At the GGA-PBE level, the (110) surface of tetragonal YScInN3 in I4mm, tetragonal (4.7 Å thick layer) shows a calculated smallest direct gap of 0.638 eV.

At the GGA-PBE level, a (10-10) surface slab of Al6C3SeS2 (~10 Å thick ({11-20} of the parent hexagonal lattice), outermost Al replaced by In) shows a calculated smallest direct gap of 0.949 eV.